First-principles data

Q: What does rev-vdW-DF2 give for the band of the Si-O stretch of OH bonded to Ru and Si (mixed with the Si-O stretch of OH bonded to Si; one mode per cell) at the reacting site before the step O-H* + O-Ru(C5H5)* → (O)2Ru* + CpH (earlier: RuCp2 binds at O-H and loses Cp as CpH) on amorphous SiO2 slab bearing 4.1 OH per square nanometer of surface (1.5 nm² per periodic cell) (remark: not checked against measurements; one small patch, and a learned potential made the glass)?
A: The infrared intensity (per cell, field normal to the surface) is 9.6 km/mol.